| Formula | Space group | Case | Method | Remark | Result |
|---|---|---|---|---|---|
| PbCO2Cl | C2/m | P substituting for C, 1 in 8 | DD-r²SCANH | - | total magnetic moment per cell 1 μ_B |
| Sc2CdSe4 | I41/amd | titanium incorporated on the scandium sublattice (Ti(Sc)), 1/8 substitution | MS0 | doubtful | total magnetic moment per cell 1 μ_B |
| ordered GaP0.125As0.5Sb0.375 | Cm | neutral antimony antisite on the gallium site (Sb(Ga)) (site 5 of 8), supercell of 32 atoms | r2SCAN | doubtful | total magnetic moment per cell 0.111 μ_B; maximum site-projected spin moment 0.026 μ_B |
| MnFe2Rh9 | P4/mmm | neutral vacant rhodium site (Va(Rh)) (site 1 of 4), supercell of 48 atoms | r²SCAN+rVV10 | not the ground state; doubtful | total magnetic moment per cell 47.69 μ_B |
| ZnN6 | C2 | fluorine incorporated on the nitrogen sublattice (F(N)) (site 4 of 8), x_F = 8.33% | r2SCAN | - | total magnetic moment per cell 2 μ_B; maximum site-projected spin moment 0.618 μ_B |
| NaLiTa2S4 | P-3m1 | neutral Li vacancy, 72-atom cell | r2SCAN | doubtful | total magnetic moment per cell 0.498 μ_B; maximum site-projected spin moment 0.014 μ_B |
| SrB2S4 | R-3 | phosphorus incorporated on the sulfur sublattice (P(S)) (2-fold site), 1/24 substitution | PBEsol | - | total magnetic moment per cell 1 μ_B; maximum site-projected spin moment 0.196 μ_B |
| lanthanum manganite (LaMnO3) | Pnma | cadmium incorporated on the manganese sublattice (Cd(Mn)), 1/8 substitution | r2SCAN | - | total magnetic moment per cell 27 μ_B; maximum site-projected spin moment 3.823 μ_B |
| Ni5Cu4 | I4/mmm | neutral Cu-on-Ni antisite (next to 6 Cu and 6 Ni), 27-atom cell | r2SCAN | doubtful | total magnetic moment per cell 7.173 μ_B |
| famatinite Cu3SbS4 | I-42m | manganese incorporated on the antimony sublattice (Mn(Sb)), 1/4 substitution | HISS | - | total magnetic moment per cell 2.032 μ_B; maximum site-projected spin moment 4.048 μ_B |
| Cs2GeAs2 | Ibam | selenium incorporated on the arsenic sublattice (Se(As)), 1/12 substitution | r2SCAN | - | total magnetic moment per cell 1 μ_B; maximum site-projected spin moment 0.178 μ_B |
| ordered Ga0.625Al0.375P | Cm | germanium incorporated on the phosphorus sublattice (Ge(P)) (site 4 of 8), 1/16 substitution | PBEsol | doubtful: the moment doesn't fit the electron count, so bands are partly filled on this k-mesh | total magnetic moment per cell 0.555 μ_B; maximum site-projected spin moment 0.105 μ_B |